Calculated properties

compound, space group, system, method, remark, substitution energy [eV]
SnC, R-3m, "Sb substituting for Sn, 1 in 14", BLYP, doubtful: it includes the strain energy of another functional's geometry, 1.11
In₃Te₄, R3̄m, "Sn at the In position (site 1 of 2), 1/12 substitution", PET-OMAD-S (machine-learned potential), doubtful: it includes the strain energy of another functional's geometry, 0.08
Pd2Si, P31m, "As substituting for Pd (4-fold site), 1 in 18", PET-MAD-S 1.6 (machine-learned potential), -, 2.99
BaV₂O₆, C2/m, "N at the O position (site 2 of 3), 1/36 substitution", PBEsol, -, 4.65